Calculated properties

crystal	space group	method	remark	ΔHf [eV/atom]	experiment
orthorhombic CdBe3S3Se	Pmm2, No. 25	GGA-PBEsol	-	-0.9	-
orthorhombic Ga3B2As5	Imm2, No. 44	r²SCAN	-	-0.2	-
orthorhombic scandium telluride (Sc2Te3)	Fmm2, No. 42	RPA@r2SCAN	-	-1.4	-
tetragonal W2Cu5Pt7Ni2 intermetallic	I-42m, No. 121	MS1	doubtful: it includes the strain energy of another functional's geometry	-0.1	-
monoclinic MgK2SiTeSe3	Cm, No. 8	GGA-PBEsol	-	-0.9	-
fluorite TiO2	Fm-3m	MS1	-	-3.0	TiO2 (phase not stated): formation enthalpy = -939.7 kJ/mol (298.15 K)
trigonal W2Ti2S3Te5	P3m1, No. 156	PET-OMAD-S (machine-learned potential)	doubtful: it includes the strain energy of another functional's geometry	-0.6	-
tetragonal Sc4PTe4	I4/m, No. 87	r²SCAN	-	-1.4	-
triclinic Sr4As2ClBr	P-1, No. 2	HSE	-	-1.8	-
orthorhombic Cu2SnSiP4	Aem2, No. 39	PET-OMAD-S (machine-learned potential)	-	-0.1	-
orthorhombic PtAu4Cu3 intermetallic	Pmmm, No. 47	GGA-PBEsol	-	0.0	-
MoNbV2C3	R3m	GGA-PBEsol	-	-0.4	-